an O vacancy near the interface of amorphous HfO2 on amorphous SiO2 (model 2) (2.6 Å into the amorphous HfO2 from interface 1, total charge 0, reaction: the O vacancy + H2 → 2 H on its cations) was studied in HISS (remark: one path at one site in one model; the products have a lower arrangement; not checked against measurements), where its energy of the transition state relative to the final state equals 2.60 eV and its reaction energy equals -1.94 eV. Within HSE06 hybrid DFT, the nitrogen-vacancy–hydrogen complex near the interface of SiO2-capped polar GaN (5.9 Å into the GaN from interface 2, the N face, (000-1), of GaN against SiO2) (remark: one site in one model; one charge is only metastable; the passivant doesn't stay bonded at the defect; an unsure charge correction; its depth differs with its charge; this method missed its lab check) is found to have a defect transition level (+3/+2) above E_V of GaN of -0.11 eV. the reaction CH2CCH2O* → CH2CCH2* + O* on Co(0001) was studied in rev-vdW-DF2 (remark: this method missed its lab check), where its reaction barrier measured from the adsorbed reactant equals 0.40 eV. Within GGA-PBEsol, diffusion of interstitial copper in cubic scandia (path: the lowest for long-range travel, charge +2) (remark: not checked against measurements) is found to have an activation barrier for hopping of 0.68 eV. low-density amorphous InGaZnO4 (5.53 g/cm³) with one O atom replaced by Cl (at an O site originally bonded to Ga at 1.86 Å, Zn at 1.94 Å, In at 2.32 Å, In at 2.40 Å) was studied in HSE06 hybrid DFT (remark: a learned potential made the glass; not checked against measurements; one site in one model; includes a lasting rearrangement of the glass; a lower form of another sort isn't counted), where its Fermi level, counted upwards from the conduction band minimum, at which the ion takes two electrons and parts into a neutral O vacancy and a distant ion (charge +1) equals 0.10 eV. Within rev-vdW-DF2//r2SCAN+rVV10, the reaction O-Ni(iPr-amd)* + H2 → O-NiH* + HiPr-amd (co-reactant's ligand exchange; following O-H* + Ni(iPr-amd)2 → O-Ni(iPr-amd)* + HiPr-amd; the grafted Ni is bonded to one O and one OH of the surface; iPr-amd = N,N'-diisopropylacetamidinato) on low-cristobalite SiO2(101) with 4.9 single silanol groups per square nanometre (1.63 nm² cell) (remark: not checked against measurements; the reference surface isn't in its lowest form; the reference surface relaxed to a lower form; the surface has already gained unpaired spins) is found to have an adsorption energy before reaction, E(adsorbed) − E(separated) of 0.34 eV. Within HSE06 on r2SCAN geometries, an O atom (bonded to 4 In; to 3 In without the defect; 3.06 Å from the defect) at interstitial H (charge -1; as a hydroxyl; nearest metals In at 2.6 Å, In at 2.7 Å, In at 2.7 Å, In at 2.9 Å and In at 2.9 Å) in In2O3 in the amorphous state (remark: such values missed their lab check; a learned potential made the glass; metals trap two of the electrons, and in HSE06 such forms are almost never as stable as charge +1; includes a lasting rearrangement of the glass) is found to have a ¹⁷O quadrupolar coupling constant C_Q of 1.45 MHz. a near-interface O vacancy with added NH, for a-HfO2 on a-In2O3 (5.4 Å into the amorphous HfO2 from interface 1) was studied in TASK (remark: one site in one model; shallow levels aren't counted; the passivant doesn't stay bonded at the defect; includes a wider rearrangement of the stack; a more oxidized form may be more stable; its depth differs with its charge), where its equilibrium charge state for E_F = E_VBM of a-In2O3 equals 6 e. Within r2SCAN ΔSCF on r2SCAN+rVV10 geometries, a surface O atom (bonded to 3 La, and to Si of the adsorbate; 0.2 Å below the adsorbate-free surface's top heavy atom) beside the adsorbed product of the step O-H* + Si2Cl6 → O-Si(SiCl3)Cl2* + HCl (SiCl3 = trichlorosilyl) on hydroxylated (0001) slab of hexagonal La2O3 (OH coverage: 10.0 nm⁻²) (coverage 0.83 per nm²) (remark: its lab check passed, but had no case like this; one of several forms of this termination; the surface is metastable, as it has a lower form; the substrate's O line converged slowly; the product may have lower forms; a little less sure, as it converged slowly) is found to have an O 1s core-level shift with respect to the substrate line of 1.89 eV and a relaxation contribution to the O 1s chemical shift with respect to the substrate peak of 0.84 eV. Within r2SCAN meta-GGA, monoclinic (P21/c) Hf0.75Zr0.25O2 with Ti on 6.25% of the cation sites (stress-free, one quasi-random Hf23Zr7Ti2O64 cell) (remark: not checked against measurements) is found to have an energy above the polar orthorhombic phase (Pca2_1) of -62.6 meV per formula unit. the reaction Rh(C2H4)2(acac)* → Rh(CH3C(O)CHC(CH2)O)(C2H4)2* + H* on Rh(211) precovered with 1.7 acac per nm² (1.78 nm² cell, acac: acetylacetonate) was studied in harmonic transition-state theory on RPBE//rev-vdW-DF2 (remark: any barrier to entering the layer is left out; may be too fast, as any rise to the separated fragments isn't counted), where its log10(reaction probability per collision from the gas) at 300 °C, site blocking by the layer ignored equals -30.2. SiH3OCH3 adsorbed on silicon-terminated ZrSi2(021) (lattice axes c < a < b) was studied in detailed balance with unit sticking on optB88-vdW//rev-vdW-DF2 (remark: the same calculation in rev-vdW-DF2 missed its lab check on binding energies), where its log10 k_des (s⁻¹) at 200 °C equals 10.4, its log10 k_des (s⁻¹) at 300 °C equals 11.8 and its log10 k_des (s⁻¹) at 400 °C equals 12.8.